DFT results

formula & case & functional & remark & N 1s core ionization energy (relative to the vacuum level of the surface with no adsorbate, calibrated using one experimental peak) [eV] \\
\hline
surface-fluorinated monoclinic HfO$_2$(001) bearing 7.6 bridging fluorine atoms per square nanometer & N atom (bonded to N) of intact adsorbed N2O, adsorption density 0.95 nm⁻² & PBEsol ΔSCF on r²SCAN+rVV10 geometries & its lab check passed, but had no case like this; one of several forms of this termination; the surface is metastable, as it has a lower form; less sure, as electrons probably drifted into a level that the hole pulls down & 407.94 \\
α-cristobalite SiO$_2$(101) slab with a surface F density of 4.9 atoms/nm² & N atom (bonded to 2 H and N) of intact adsorbed N2H4, adsorption density 0.61 nm⁻² & PBEsol ΔSCF on r²SCAN+rVV10 geometries & its lab check passed, but had no case like this & 407.13 \\